Calculated properties

tetragonal W3Cr2 in No. 123 / r2SCAN meta-GGA / Bader volume averaged over W sites 16.3 Å3 / Bader volume averaged over Cr sites 10.9 Å3
rhombohedral Ba2Pd6AuB in No. 166 / r2SCAN meta-GGA / Bader volume averaged over Ba sites 24.9 Å3 / Bader volume averaged over Pd sites 20.0 Å3 / Bader volume averaged over Au sites 24.2 Å3 / Bader volume averaged over B sites 6.4 Å3
tetragonal Ti2Ni9Pt in No. 123 / r2SCAN meta-GGA / Bader volume averaged over Ti sites 8.8 Å3 / Bader volume averaged over Ni sites 11.6 Å3 / Bader volume averaged over Pt sites 16.6 Å3
monoclinic Ca2Pd3As2 in No. 12 / r2SCAN meta-GGA / Bader volume averaged over Ca sites 13.4 Å3 / Bader volume averaged over Pd sites 21.1 Å3 / Bader volume averaged over As sites 22.2 Å3